When gaseous SiH3(SiMe3) (name: (trimethylsilyl)silane) is calculated with binary-encounter-Bethe (BEB) theory on G0W0 levels//ωB97X-D3(BJ) (remark: not checked against measurements), the total ionisation cross section σ_ion for 70 eV electrons is 18.0 Å², the total ionisation cross section σ_ion for 100 eV electrons is 17.0 Å², the total ionisation cross section σ_ion for 200 eV electrons is 12.8 Å², the total ionisation cross section σ_ion for 500 eV electrons is 7.26 Å² and the total ionisation cross section σ_ion for 1000 eV electrons is 4.33 Å². When gaseous AlH(OSiH3) (name: hydrido(siloxo)aluminium) is calculated with binary-encounter-Bethe (BEB) theory on G0W0 levels//ωB97X-D3(BJ) (remark: not checked against measurements), the total ionisation cross section σ_ion for 70 eV electrons is 9.48 Å², the total ionisation cross section σ_ion for 100 eV electrons is 8.97 Å², the total ionisation cross section σ_ion for 200 eV electrons is 6.85 Å², the total ionisation cross section σ_ion for 500 eV electrons is 3.90 Å² and the total ionisation cross section σ_ion for 1000 eV electrons is 2.34 Å². When gaseous Zr(NCO)(NMe2)3 (name: tris(dimethylamido)(isocyanato)zirconium) is calculated with binary-encounter-Bethe (BEB) theory on Hartree-Fock orbitals with an ωB97M-V threshold (remark: not checked against measurements), the total ionisation cross section σ_ion for 70 eV electrons is 31.3 Å², the total ionisation cross section σ_ion for 100 eV electrons is 30.9 Å², the total ionisation cross section σ_ion for 200 eV electrons is 25.0 Å², the total ionisation cross section σ_ion for 500 eV electrons is 14.9 Å² and the total ionisation cross section σ_ion for 1000 eV electrons is 9.06 Å². When gaseous ReOBr (name: bromooxorhenium) is calculated with binary-encounter-Bethe (BEB) theory on G0W0 levels//ωB97X-D3(BJ) (remark: not checked against measurements), the total ionisation cross section σ_ion for 70 eV electrons is 11.3 Å², the total ionisation cross section σ_ion for 100 eV electrons is 10.9 Å², the total ionisation cross section σ_ion for 200 eV electrons is 8.61 Å², the total ionisation cross section σ_ion for 500 eV electrons is 5.06 Å² and the total ionisation cross section σ_ion for 1000 eV electrons is 3.07 Å². We ran binary-encounter-Bethe (BEB) theory on G0W0 levels//ωB97X-D3(BJ) on gaseous B(OMe) (name: methoxoboron) (remark: not checked against measurements) and found that its total ionisation cross section σ_ion for 70 eV electrons is 6.34 Å², its total ionisation cross section σ_ion for 100 eV electrons is 6.23 Å², its total ionisation cross section σ_ion for 200 eV electrons is 5.03 Å², its total ionisation cross section σ_ion for 500 eV electrons is 3.00 Å² and its total ionisation cross section σ_ion for 1000 eV electrons is 1.84 Å². When gaseous RhOBr (name: bromooxorhodium) is calculated with binary-encounter-Bethe (BEB) theory on G0W0 levels//ωB97X-D3(BJ) (remark: not checked against measurements), the total ionisation cross section σ_ion for 70 eV electrons is 11.3 Å², the total ionisation cross section σ_ion for 100 eV electrons is 11.1 Å², the total ionisation cross section σ_ion for 200 eV electrons is 9.00 Å², the total ionisation cross section σ_ion for 500 eV electrons is 5.42 Å² and the total ionisation cross section σ_ion for 1000 eV electrons is 3.32 Å². We ran binary-encounter-Bethe (BEB) theory on G0W0 levels//ωB97X-D3(BJ) on gaseous AlF2 (name: aluminium difluoride) (remark: not checked against measurements) and found that its total ionisation cross section σ_ion for 70 eV electrons is 4.81 Å², its total ionisation cross section σ_ion for 100 eV electrons is 4.94 Å², its total ionisation cross section σ_ion for 200 eV electrons is 4.29 Å², its total ionisation cross section σ_ion for 500 eV electrons is 2.74 Å² and its total ionisation cross section σ_ion for 1000 eV electrons is 1.72 Å². We ran binary-encounter-Bethe (BEB) theory on G0W0 levels//ωB97X-D3(BJ) on gaseous GeH(OMe) (name: hydrido(methoxo)germanium) (remark: not checked against measurements) and found that its total ionisation cross section σ_ion for 70 eV electrons is 8.96 Å², its total ionisation cross section σ_ion for 100 eV electrons is 8.60 Å², its total ionisation cross section σ_ion for 200 eV electrons is 6.72 Å², its total ionisation cross section σ_ion for 500 eV electrons is 3.90 Å² and its total ionisation cross section σ_ion for 1000 eV electrons is 2.35 Å². When gaseous AlMe3(CO) (name: carbonyltrimethylaluminium) is calculated with binary-encounter-Bethe (BEB) theory on G0W0 levels//ωB97X-D3(BJ) (remark: not checked against measurements), the total ionisation cross section σ_ion for 70 eV electrons is 16.2 Å², the total ionisation cross section σ_ion for 100 eV electrons is 15.5 Å², the total ionisation cross section σ_ion for 200 eV electrons is 12.1 Å², the total ionisation cross section σ_ion for 500 eV electrons is 7.03 Å² and the total ionisation cross section σ_ion for 1000 eV electrons is 4.24 Å². We ran binary-encounter-Bethe (BEB) theory on G0W0 levels//ωB97X-D3(BJ) on gaseous Zn(allyl)Me (name: (allyl)(methyl)zinc) (remark: not checked against measurements) and found that its total ionisation cross section σ_ion for 70 eV electrons is 14.6 Å², its total ionisation cross section σ_ion for 100 eV electrons is 14.3 Å², its total ionisation cross section σ_ion for 200 eV electrons is 11.7 Å², its total ionisation cross section σ_ion for 500 eV electrons is 7.22 Å² and its total ionisation cross section σ_ion for 1000 eV electrons is 4.51 Å². When gaseous SbCl2(NHtBu) (name: (tert-butylamido)dichloroantimony) is calculated with binary-encounter-Bethe (BEB) theory on Hartree-Fock orbitals with an ωB97M-V threshold (remark: not checked against measurements), the total ionisation cross section σ_ion for 70 eV electrons is 22.5 Å², the total ionisation cross section σ_ion for 100 eV electrons is 21.7 Å², the total ionisation cross section σ_ion for 200 eV electrons is 17.0 Å², the total ionisation cross section σ_ion for 500 eV electrons is 9.84 Å² and the total ionisation cross section σ_ion for 1000 eV electrons is 5.92 Å². We ran binary-encounter-Bethe (BEB) theory on G0W0 levels//ωB97X-D3(BJ) on gaseous TiH(NHMe)3 (name: hydridotris(methylamido)titanium) (remark: not checked against measurements) and found that its total ionisation cross section σ_ion for 70 eV electrons is 22.2 Å², its total ionisation cross section σ_ion for 100 eV electrons is 21.6 Å², its total ionisation cross section σ_ion for 200 eV electrons is 17.2 Å², its total ionisation cross section σ_ion for 500 eV electrons is 10.1 Å² and its total ionisation cross section σ_ion for 1000 eV electrons is 6.15 Å². When gaseous Sn(OH)(iPr-amd) (name: (N,N'-diisopropylacetamidinato)(hydroxo)tin) is calculated with binary-encounter-Bethe (BEB) theory on G0W0 levels//ωB97X-D3(BJ) (remark: not checked against measurements), the total ionisation cross section σ_ion for 70 eV electrons is 33.3 Å², the total ionisation cross section σ_ion for 100 eV electrons is 32.3 Å², the total ionisation cross section σ_ion for 200 eV electrons is 25.5 Å², the total ionisation cross section σ_ion for 500 eV electrons is 14.9 Å² and the total ionisation cross section σ_ion for 1000 eV electrons is 9.00 Å². When gaseous Si(OMe)3(Me-amd) (name: (N,N'-dimethylacetamidinato)trimethoxysilane) is calculated with binary-encounter-Bethe (BEB) theory on Hartree-Fock orbitals with an ωB97M-V threshold (remark: not checked against measurements), the total ionisation cross section σ_ion for 70 eV electrons is 28.5 Å², the total ionisation cross section σ_ion for 100 eV electrons is 28.4 Å², the total ionisation cross section σ_ion for 200 eV electrons is 23.3 Å², the total ionisation cross section σ_ion for 500 eV electrons is 14.0 Å² and the total ionisation cross section σ_ion for 1000 eV electrons is 8.54 Å². When gaseous GaH3(PMe3) (name: trihydrido(trimethylphosphine)gallium) is calculated with binary-encounter-Bethe (BEB) theory on G0W0 levels//ωB97X-D3(BJ) (remark: not checked against measurements), the total ionisation cross section σ_ion for 70 eV electrons is 17.7 Å², the total ionisation cross section σ_ion for 100 eV electrons is 16.9 Å², the total ionisation cross section σ_ion for 200 eV electrons is 13.3 Å², the total ionisation cross section σ_ion for 500 eV electrons is 7.87 Å² and the total ionisation cross section σ_ion for 1000 eV electrons is 4.84 Å². We ran binary-encounter-Bethe (BEB) theory on G0W0 levels//ωB97X-D3(BJ) on gaseous MnEt(CO)4 (name: tetracarbonyl(ethyl)manganese) (remark: not checked against measurements) and found that its total ionisation cross section σ_ion for 70 eV electrons is 21.7 Å², its total ionisation cross section σ_ion for 100 eV electrons is 22.1 Å², its total ionisation cross section σ_ion for 200 eV electrons is 18.8 Å², its total ionisation cross section σ_ion for 500 eV electrons is 11.7 Å² and its total ionisation cross section σ_ion for 1000 eV electrons is 7.29 Å². We ran binary-encounter-Bethe (BEB) theory on G0W0 levels//ωB97X-D3(BJ) on gaseous CoCl (name: cobalt monochloride) (remark: not checked against measurements) and found that its total ionisation cross section σ_ion for 70 eV electrons is 7.45 Å², its total ionisation cross section σ_ion for 100 eV electrons is 7.58 Å², its total ionisation cross section σ_ion for 200 eV electrons is 6.66 Å², its total ionisation cross section σ_ion for 500 eV electrons is 4.36 Å² and its total ionisation cross section σ_ion for 1000 eV electrons is 2.78 Å². When gaseous GeH3(NHtBu) (name: (tert-butylamino)germane) is calculated with binary-encounter-Bethe (BEB) theory on G0W0 levels//ωB97X-D3(BJ) (remark: not checked against measurements), the total ionisation cross section σ_ion for 70 eV electrons is 18.9 Å², the total ionisation cross section σ_ion for 100 eV electrons is 18.2 Å², the total ionisation cross section σ_ion for 200 eV electrons is 14.2 Å², the total ionisation cross section σ_ion for 500 eV electrons is 8.16 Å² and the total ionisation cross section σ_ion for 1000 eV electrons is 4.91 Å². When gaseous WF4(NH2) (name: amidotetrafluorotungsten) is calculated with binary-encounter-Bethe (BEB) theory on G0W0 levels//ωB97X-D3(BJ) (remark: not checked against measurements), the total ionisation cross section σ_ion for 70 eV electrons is 11.1 Å², the total ionisation cross section σ_ion for 100 eV electrons is 11.7 Å², the total ionisation cross section σ_ion for 200 eV electrons is 10.5 Å², the total ionisation cross section σ_ion for 500 eV electrons is 6.78 Å² and the total ionisation cross section σ_ion for 1000 eV electrons is 4.28 Å². We ran binary-encounter-Bethe (BEB) theory on G0W0 levels//ωB97X-D3(BJ) on gaseous YCl2(NEtMe) (name: dichloro(ethylmethylamido)yttrium) (remark: not checked against measurements) and found that its total ionisation cross section σ_ion for 70 eV electrons is 22.9 Å², its total ionisation cross section σ_ion for 100 eV electrons is 22.1 Å², its total ionisation cross section σ_ion for 200 eV electrons is 17.2 Å², its total ionisation cross section σ_ion for 500 eV electrons is 9.93 Å² and its total ionisation cross section σ_ion for 1000 eV electrons is 5.98 Å². When gaseous BCl(OiPr) (name: chloro(isopropoxo)boron) is calculated with binary-encounter-Bethe (BEB) theory on G0W0 levels//ωB97X-D3(BJ) (remark: not checked against measurements), the total ionisation cross section σ_ion for 70 eV electrons is 15.2 Å², the total ionisation cross section σ_ion for 100 eV electrons is 14.8 Å², the total ionisation cross section σ_ion for 200 eV electrons is 11.8 Å², the total ionisation cross section σ_ion for 500 eV electrons is 6.92 Å² and the total ionisation cross section σ_ion for 1000 eV electrons is 4.19 Å². When gaseous SbMe2(OSiMe3) (name: dimethyl(trimethylsiloxo)antimony) is calculated with binary-encounter-Bethe (BEB) theory on Hartree-Fock orbitals with an ωB97M-V threshold (remark: not checked against measurements), the total ionisation cross section σ_ion for 70 eV electrons is 23.1 Å², the total ionisation cross section σ_ion for 100 eV electrons is 22.3 Å², the total ionisation cross section σ_ion for 200 eV electrons is 17.4 Å², the total ionisation cross section σ_ion for 500 eV electrons is 10.1 Å² and the total ionisation cross section σ_ion for 1000 eV electrons is 6.08 Å². We ran binary-encounter-Bethe (BEB) theory on G0W0 levels//ωB97X-D3(BJ) on gaseous MoF3Cl (name: chlorotrifluoromolybdenum) (remark: not checked against measurements) and found that its total ionisation cross section σ_ion for 70 eV electrons is 10.8 Å², its total ionisation cross section σ_ion for 100 eV electrons is 11.1 Å², its total ionisation cross section σ_ion for 200 eV electrons is 9.63 Å², its total ionisation cross section σ_ion for 500 eV electrons is 6.09 Å² and its total ionisation cross section σ_ion for 1000 eV electrons is 3.81 Å². When gaseous BiF (name: bismuth monofluoride) is calculated with binary-encounter-Bethe (BEB) theory on G0W0 levels//ωB97X-D3(BJ) (remark: not checked against measurements), the total ionisation cross section σ_ion for 70 eV electrons is 5.87 Å², the total ionisation cross section σ_ion for 100 eV electrons is 5.61 Å², the total ionisation cross section σ_ion for 200 eV electrons is 4.41 Å², the total ionisation cross section σ_ion for 500 eV electrons is 2.60 Å² and the total ionisation cross section σ_ion for 1000 eV electrons is 1.58 Å². We ran binary-encounter-Bethe (BEB) theory on G0W0 levels//ωB97X-D3(BJ) on gaseous HfCp(OH)3 (name: (cyclopentadienyl)trihydroxohafnium) (remark: not checked against measurements) and found that its total ionisation cross section σ_ion for 70 eV electrons is 22.5 Å², its total ionisation cross section σ_ion for 100 eV electrons is 22.2 Å², its total ionisation cross section σ_ion for 200 eV electrons is 18.1 Å², its total ionisation cross section σ_ion for 500 eV electrons is 10.8 Å² and its total ionisation cross section σ_ion for 1000 eV electrons is 6.62 Å². We ran binary-encounter-Bethe (BEB) theory on G0W0 levels//ωB97X-D3(BJ) on gaseous RuI2(CO)3 (name: tricarbonyldiiodoruthenium) (remark: not checked against measurements) and found that its total ionisation cross section σ_ion for 70 eV electrons is 24.9 Å², its total ionisation cross section σ_ion for 100 eV electrons is 24.0 Å², its total ionisation cross section σ_ion for 200 eV electrons is 18.9 Å², its total ionisation cross section σ_ion for 500 eV electrons is 11.1 Å² and its total ionisation cross section σ_ion for 1000 eV electrons is 6.76 Å². When gaseous Zr(OEt)4 (name: tetraethoxozirconium) is calculated with binary-encounter-Bethe (BEB) theory on G0W0 levels//ωB97X-D3(BJ) (remark: not checked against measurements), the total ionisation cross section σ_ion for 70 eV electrons is 35.9 Å², the total ionisation cross section σ_ion for 100 eV electrons is 35.4 Å², the total ionisation cross section σ_ion for 200 eV electrons is 28.6 Å², the total ionisation cross section σ_ion for 500 eV electrons is 17.1 Å² and the total ionisation cross section σ_ion for 1000 eV electrons is 10.4 Å². We ran binary-encounter-Bethe (BEB) theory on G0W0 levels//ωB97X-D3(BJ) on gaseous InMe2(dmae) (name: (2-dimethylaminoethoxo)dimethylindium) (remark: not checked against measurements) and found that its total ionisation cross section σ_ion for 70 eV electrons is 26.8 Å², its total ionisation cross section σ_ion for 100 eV electrons is 26.3 Å², its total ionisation cross section σ_ion for 200 eV electrons is 21.3 Å², its total ionisation cross section σ_ion for 500 eV electrons is 12.7 Å² and its total ionisation cross section σ_ion for 1000 eV electrons is 7.77 Å². We ran binary-encounter-Bethe (BEB) theory on G0W0 levels//ωB97X-D3(BJ) on gaseous WOBr4 (name: tetrabromooxotungsten) (remark: not checked against measurements) and found that its total ionisation cross section σ_ion for 70 eV electrons is 22.8 Å², its total ionisation cross section σ_ion for 100 eV electrons is 21.6 Å², its total ionisation cross section σ_ion for 200 eV electrons is 16.5 Å², its total ionisation cross section σ_ion for 500 eV electrons is 9.41 Å² and its total ionisation cross section σ_ion for 1000 eV electrons is 5.64 Å². We ran binary-encounter-Bethe (BEB) theory on G0W0 levels//ωB97X-D3(BJ) on gaseous Te(CF3) (name: (trifluoromethyl)tellurium) (remark: not checked against measurements) and found that its total ionisation cross section σ_ion for 70 eV electrons is 9.58 Å², its total ionisation cross section σ_ion for 100 eV electrons is 9.57 Å², its total ionisation cross section σ_ion for 200 eV electrons is 8.02 Å², its total ionisation cross section σ_ion for 500 eV electrons is 4.98 Å² and its total ionisation cross section σ_ion for 1000 eV electrons is 3.10 Å². We ran binary-encounter-Bethe (BEB) theory on G0W0 levels//ωB97X-D3(BJ) on gaseous RhCl(CO)2 (name: dicarbonylchlororhodium) (remark: not checked against measurements) and found that its total ionisation cross section σ_ion for 70 eV electrons is 15.0 Å², its total ionisation cross section σ_ion for 100 eV electrons is 14.9 Å², its total ionisation cross section σ_ion for 200 eV electrons is 12.4 Å², its total ionisation cross section σ_ion for 500 eV electrons is 7.53 Å² and its total ionisation cross section σ_ion for 1000 eV electrons is 4.63 Å². We ran binary-encounter-Bethe (BEB) theory on G0W0 levels//ωB97X-D3(BJ) on gaseous Me2S2 (name: dimethyl disulfide) (remark: not checked against measurements) and found that its total ionisation cross section σ_ion for 70 eV electrons is 14.4 Å², its total ionisation cross section σ_ion for 100 eV electrons is 13.6 Å², its total ionisation cross section σ_ion for 200 eV electrons is 10.3 Å², its total ionisation cross section σ_ion for 500 eV electrons is 5.83 Å² and its total ionisation cross section σ_ion for 1000 eV electrons is 3.48 Å².